1. BaKP (space group P6̄2m): r2SCAN+rVV10 density 3.56 g/cm³, energy above competing phases 42 meV/atom, cohesive energy 3.08 eV/atom
2. SnCsCl₃ (space group R3c): r2SCAN density 3.36 g/cm³, cohesive energy 3.22 eV/atom; vs measured: SnCsCl3 (monoclinic, P21/c): density = 3.46 g/cm³ (single crystal, X-ray density)
3. Al₂CF₂ (space group P3̄m1): r2SCAN+D4 density 3.33 g/cm³
4. Ag₂Th (space group I4/mmm): PBEsol density 11.30 g/cm³, states at Fermi level 0.70 per eV per atom
5. BiAg₂Na (space group P6/mmm): r2SCAN density 5.50 g/cm³, energy above competing phases 248 meV/atom, cohesive energy 2.22 eV/atom, states at Fermi level 0.22 per eV per atom
6. Cu₂ZrMg (space group Fm3̄m): r2SCAN density 6.30 g/cm³, energy above competing phases -32 meV/atom, cohesive energy 3.98 eV/atom, states at Fermi level 0.39 per eV per atom
7. Ru₂NdSi₂ (space group I4/mmm): r2SCAN density 7.75 g/cm³, energy above competing phases -173 meV/atom, states at Fermi level 0.41 per eV per atom
8. stibioclaudetite (SbAsO3) (space group P21/c): r2SCAN+D4 density 5.05 g/cm³, energy above competing phases -18 meV/atom
9. Ba₂Ra₂P₂O (space group I4/mmm): r2SCAN+rVV10 density 5.87 g/cm³, energy above competing phases -26 meV/atom, cohesive energy 4.18 eV/atom
10. AlZn₆Li (space group Fm3̄m): PBE density 5.88 g/cm³, energy above competing phases 35 meV/atom, cohesive energy 1.52 eV/atom, states at Fermi level 0.29 per eV per atom
11. KOCN (space group Ima2): r2SCAN density 2.11 g/cm³, cohesive energy 5.11 eV/atom
12. BiNaS₂ (space group Cccm): r2SCAN+rVV10 density 5.30 g/cm³, energy above competing phases 12 meV/atom, cohesive energy 3.34 eV/atom
13. NiLi₂F₄ (space group Cmmm): r2SCAN+U density 3.48 g/cm³, energy above competing phases 55 meV/atom; vs measured: NiLi2F4 (inverse spinel, Fd-3m): density = 3.44 g/cm³
14. IrRh₂Sc₃ (space group P3̄m1): r2SCAN density 8.91 g/cm³, energy above competing phases 2 meV/atom, cohesive energy 6.11 eV/atom, states at Fermi level 0.30 per eV per atom
15. Bi₂PbSe₄ (space group R3̄m): r2SCAN+rVV10 density 7.70 g/cm³, energy above competing phases 1 meV/atom, cohesive energy 3.22 eV/atom
16. hexagonal Fe₂P: PBE density 7.11 g/cm³, energy above competing phases 10 meV/atom, cohesive energy 4.90 eV/atom, states at Fermi level 0.95 per eV per atom; vs measured: density = 6.8 g/cm³ (hexagonal, 298 K)
17. TeO2 (space group P21/c): optB86b-vdW density 5.76 g/cm³, energy above competing phases 7 meV/atom; vs measured: TeO2 (paratellurite, P41212): density = 5.99 g/cm³ (298 K)
18. alpha-MnAs (space group P63/mmc): PBE density 6.76 g/cm³, energy above competing phases 36 meV/atom, cohesive energy 3.65 eV/atom, states at Fermi level 0.69 per eV per atom; vs measured: density = 6.18 g/cm³
19. Cr₂SeS₂ (space group C2/c): r2SCAN density 4.55 g/cm³, energy above competing phases 17 meV/atom, cohesive energy 4.04 eV/atom
20. GaZnLi (space group P6₃/mmc): r2SCAN density 5.07 g/cm³, cohesive energy 2.20 eV/atom, states at Fermi level 0.24 per eV per atom
21. TaScN₂ (space group R3̄m): r2SCAN density 9.74 g/cm³, energy above competing phases 149 meV/atom, cohesive energy 7.11 eV/atom, states at Fermi level 0.31 per eV per atom
22. ZrCu₂Cl₆ (space group R3̄): r2SCAN+rVV10 density 3.52 g/cm³, energy above competing phases 16 meV/atom, cohesive energy 3.92 eV/atom
23. Ir₂Ru₂NdB₄ (space group P4̄): r2SCAN+rVV10 density 11.34 g/cm³, energy above competing phases 13 meV/atom, states at Fermi level 0.39 per eV per atom
24. WTeBr₄ (space group I4): r2SCAN+D4 density 5.14 g/cm³, energy above competing phases 63 meV/atom